DFT results

formula & space group & system & method & remark & result \\
\hline
KNa₂Au₃SbP & R3m, no. 160 & -0.8% biaxial strain in the (0001) plane & DFT-LDA & doubtful: the gap is so narrow that the bands may be crossed or inverted & theoretical band gap 0.05 eV \\
Sr₂TlInCl₂Br₄ & Pm, no. 6 & - & DFT (r2SCAN) & - & mean electronic dielectric constant ε_∞ 3.427; mean long-wavelength refractive index 1.851 \\
intermetallic SrAg₂Al & R3m, no. 160 & - & DFT (r2SCAN) & - & in-plane ρ_0 × λ (⊥ c) 9.650 10⁻¹⁶ Ω m²; c-axis resistivity–mean free path product 55.49 10⁻¹⁶ Ω m² \\
ordered Mg₀.₇₅Hg₀.₂₅S & P4̄3m, no. 215 & +3% biaxial strain in the (110) plane, other dimensions held & vdW-DF-cx & - & energy relative to the unstrained structure 16.34 meV per atom; direction-averaged in-plane stress σ_ip (positive for tension) 3.460 GPa \\